r2SCAN gives Sr4HfN4 [P-1] a mh* at 19° from [110] of 1.5 m₀, a mh* at 12° from [1−10] of 1.8 m₀ and a hole mass 2° off the c-axis of 3.2 m₀.
r2SCAN gives GdScO3 [R-3] a hole effective mass in the ab plane of 2.9 m₀ and a mh* (∥ c) of 3.4 m₀.